Calculations on Ga₃AlN₃P (R3m, #160) with PBEsol yield a calculated band gap of 0.19 eV.
Calculations on Sr₃STe₂ (P3̄m1, #164) with HSE06 yield a calculated band gap of 2.45 eV.
Calculations on Ti₂CoPb (F4̄3m, #216) (keeping the Ti₂CoAl lattice) with PBEsol yield a calculated band gap of 0.00 eV.
Calculations on LaCu₂P₂ (I4/mmm, #139) with MS-B86bl yield a calculated band gap of 0.00 eV.
Calculations on ordered Lu₂CS₀.₅Se₀.₅ (P6̄m2, #187) (keeping the Sc₄C₂SSe lattice) with PBEsol yield a calculated band gap of 0.00 eV.
Calculations on TiSi₅Mo₂Ru₄ (I4/mmm, #139) with rMS-RPBEl yield a calculated band gap of 0.00 eV.
Calculations on MgZrRu₄ (F4̄3m, #216) (biaxially strained by +3% in the (001) plane, cell otherwise fixed) with r2SCAN yield a calculated band gap of 0.00 eV.
With HSE06, we obtain for CdAlAsSe (R3m, #160) a calculated band gap of 1.96 eV.